With DFT (PBE), we obtain for a free-standing 2D crystal of chromium(III) chloride (CrCl3) a net magnetization of 0.00 μ_B/atom.
With DFT (PBEsol), we obtain for magnesium (Mg) (#225) a ρ of 1.788 g cm⁻³ and a cell parameter a of 4.486 Å. When Mg (P63/mmc) is measured, the density is 1.737 g/cm³ (293 K).
With PBE0@PBE, we obtain for Ga2AsBr (R3m) a computed direct band gap of 2.393 eV.
Calculations on HfZrC2 (#166) (under +4.5% shear between [1-100] and [0001]) with optB88-vdW yield an average DOS within approximately ±0.2 eV of the Fermi level of 0.142 states/eV per atom, a strain energy of 15.13 meV atom⁻¹ and a shear component of the stress tensor of 8.442 GPa.
Calculations on a free-standing 2D crystal of germanium telluride (GeTe) (both in-plane lattice constants changed by +1%) with HSE03 yield a conduction band minimum below the vacuum level of 3.35 eV.
With DFT (r2SCAN), we obtain for layered LiMoO2 (#166) an average DOS within approximately ±0.2 eV of the Fermi level of 0.244 states/eV per atom and a mean Fermi velocity ⟨vF⟩ of 6.821 10⁵ m/s.
Calculations on NiRhAl2 (P4/mmm) with DFT (PBEsol) yield a B0 of 190 GPa.
With PET-OMAD-S+D3(BJ) (machine-learned potential), we obtain for InGaTe2 (#187) a c44 of 8.32 GPa and a Poisson's ratio (Voigt–Reuss–Hill average) of 0.311.